## alpha-Na$_2$PtO$_3$
r²SCAN results
calculated least direct gap: 2.00 eV

## ordered GdI$_{0.5}$Cl$_{2.5}$ [Amm2, no. 38]
HSE results
calculated least direct gap: 3.43 eV